Simulation summary

Ta2MoZn (space group P4/mmm), In(Zn), 1 out of 8 by DFT-HSE06 => near-Fermi-level density of states (DOS, window half-width ≈ 0.4 eV) 0.309 states/eV per atom
MgCu2GeSe4 (space group I-42m), (100) surface, 14.3 Å film by DFT (LDA) => computed VBM–CBM gap 0.68 eV
MgNi5AsP (space group C2/c) by PBEsol+DMFT => long-time d-shell moment in the paramagnet (maximum over sites) 0.096 Bohr magnetons, maximum instantaneous local moment of a d shell 0.991 Bohr magnetons, quasiparticle mass renormalisation 1.354
MgCe6Sn (space group P4/mmm) by MS0 => maximum site-projected spin moment 1.095 Bohr magnetons
BaAlSiF (space group P4/nmm), V(F)^{0}, 32-atom supercell, elemental reference states by SevenNet-0 (machine-learned potential) => defect formation enthalpy ΔH_f 5.10 eV
V4AlSe8 (space group F-43m), B(i)^{0}, periodic cell with 26 atoms by DFT-r2SCAN (remark: doubtful) => maximum atomic displacement in the host lattice 0.141 angstrom
LaZrGe (space group P4/nmm), V(Zr)^{0}, 24-atom supercell, elemental reference states by DFT-HSE06 (remark: doubtful: it includes the strain energy of another functional's geometry) => defect formation enthalpy ΔH_f 1.75 eV
Mg2Y2Cu (space group Ibam), (110) surface, d_slab = 11.5 Å by WC (remark: doubtful: it includes the strain energy of another functional's geometry) => specific surface energy 0.95 J/m²